Task: estimate the r2SCAN meta-GGA result for antiperovskite Nd3PbN (No. 221) (spin polarization neglected).
Answer: volume per atom 25.3 Å³/atom

Q: What does r2SCAN+U give for monoclinic Mg4Fe3GaO4(BO3)4 (No. 6)?
A: The volume per atom is 9.6 Å³/atom.

Q: What does rev-vdW-DF2 give for Y8CN3 (R-3m)?
A: The volume per atom is 21.0 Å³/atom.

Task: estimate the r2SCAN+rVV10 result for Zr4TaC4 (I4/m).
Answer: volume per atom 13.9 Å³/atom